Computed values

Compound & Theory & Remark & Ideal work of separation [J m⁻²] \\
\hline
cubic AcH$_{2}$ (111) deposited on cubic NaBr (100), coincidence cell 3 & r2SCAN+rVV10 & this method failed a lab check: work of separation & 0.311 \\